First-principles data

BaO8P2Se (C2/m, No. 12), ε_biax = -1.5% in the (001) plane by BEEF-vdW -> volume 14.2 Å³/atom
AgCu2In2Ni3 (R3m, No. 160) by DFT-PBEsol -> volume 13.7 Å³/atom
BiCuSeTe (R-3m, No. 166) by rev-vdW-DF2 -> volume 27.0 Å³/atom
SbSe2 (P-3m1, No. 164) by rev-vdW-DF2 -> volume 25.8 Å³/atom
O6PbSc2Zr (R32, No. 155) by SevenNet-0 (machine-learned potential) -> volume 13.2 Å³/atom
Ti3Sn (Pmmn) by DFT-PBEsol -> volume 17.3 Å³/atom
Bi2Sb4SeTe8 (P3m1) by rev-vdW-DF2 -> volume 32.6 Å³/atom
Y4Pd2ZnGa (R-3m) by PET-OMat-S (machine-learned potential) -> volume 22.4 Å³/atom